DFT results

formula; space group; system; theory; remark; result
Pt7Ni5; P2/m; neutral Ni vacancy (V_Ni) (next to 5 Ni and 7 Pt), 24-atom simulation cell; DFT-PBEsol; doubtful: it relaxed to a cell whose proportions differ from the given one's by over 8%; "density of states within about 0.4 eV of the Fermi level 1.506 states/eV per atom; spin polarisation near the Fermi level -28.58 %; net spin moment of the cell 8.99 μB; largest spin moment on one atom 0.698 μB"
CaAlSi; I4_1md; Ga-for-Si substitution (Ga_Si), 1 out of 10; HSE12; -; density of states within about 0.4 eV of the Fermi level 0.261 states/eV per atom
Ba2AgAu4Sb3; C222; -; DFT-PBEsol; -; density of states within about 0.4 eV of the Fermi level 0.314 states/eV per atom
B5N3As2; Cm; Al substituting for B (site 3 of 5), 10% Al; DFT-PBEsol; -; density of states within about 0.4 eV of the Fermi level 0.059 states/eV per atom
LaNiO2; P4/mmm; C substituting for O, 1 in 16; DFT-PBEsol; -; "density of states within about 0.4 eV of the Fermi level 0.339 states/eV per atom; spin polarisation near the Fermi level -7.36 %; net spin moment of the cell 1.605 μB; largest spin moment on one atom 0.718 μB"
Pt3Pd3GeSi2; P3; neutral antisite Ge on the Pt sublattice (Ge_Pt), 27-atom simulation cell; DFT-PBEsol; -; density of states within about 0.4 eV of the Fermi level 0.252 states/eV per atom
Ta5Mo; P-3m1; W-for-Mo substitution (W_Mo), 1 out of 6; DFT-PBEsol; -; density of states within about 0.4 eV of the Fermi level 1.108 states/eV per atom
MgPt2Zn2Ga2; R-3m; -; DFT-PBEsol; -; density of states within about 0.4 eV of the Fermi level 0.263 states/eV per atom